DFT results

Calculations on TiP-type MoC (on the lattice of MoN) with LDA yield a D(E) averaged from about 0.2 eV below to about 0.2 eV above EF of 0.308 states/eV per atom.